Computed values

At the HISS + one-dimensional multiphonon theory with HSE06 coupling level, C on the Si site neighboring a N-site vacancy (CSi–VN) in β-N4Si3 (N site with Si coordination number 3 and average bond distance 1.74 Å, supercell moment 1 μB for charge -2, 0 μB for charge -3, metastable atomic arrangement for charge -2) (remark: it has rearranged away from the named sites; the same atoms are lower as another defect; the repulsion is overstated; depends on where the coupling is taken; such values missed their lab check badly, and real capture can be far faster) shows a direct multiphonon-emission cross section for conduction-band electron capture at 300 K, q = -2 of 9.3e-24 cm².
According to PBEsol ΔSCF on r²SCAN+rVV10 geometries, a Cl atom (bonded to Ta; Cl-Ta 2.27 Å) of intact adsorbed TaCl5 on pristine NiSi(010) in the Pnma setting with b as the smallest lattice parameter (areal coverage of 0.89 per square nanometer) (remark: not checked against measurements; the thin slab distorts; the surface is metastable, as it has a lower form; at best metastable, as a reacted form is lower) has a ΔE_B(Cl 2p3/2) + Φ(adsorbate-free surface), relative to the average over 5 Cl bonded to Ta in gaseous TaCl5 of -2.28 eV.